DFT results

According to r²SCAN+rVV10, a C4 Nb4 Ta1(310) slab (space group I4/m) has a vacuum work function of 3.80 eV. According to r²SCAN+rVV10, an Ag8 Se1(301) slab (space group I4/mmm) has a vacuum work function of 4.60 eV. At the r2SCAN level, the (010) surface of Sc3IrZn2 (space group Cmmm) shows a vacuum work function of 3.95 eV. According to r²SCAN+rVV10, a Hf4 Ir1 Tl1(103) slab (space group P4/mmm) has a vacuum work function of 4.31 eV. According to PBEsol, a Nb1 O4 Sr2(110) slab (space group I4/mmm) has a vacuum work function of 3.25 eV. At the r2SCAN level, a N1 Si3 Ta5(10-10) slab (space group P6₃/mcm) shows a vacuum work function of 4.80 eV. According to r2SCAN, an Al2 Sr3 Zn4(40-1) slab (space group C2/m) has a vacuum work function of 3.03 eV. According to PBEsol, a Si1 Ti2(332) slab (space group I4/mcm) has a vacuum work function of 4.18 eV.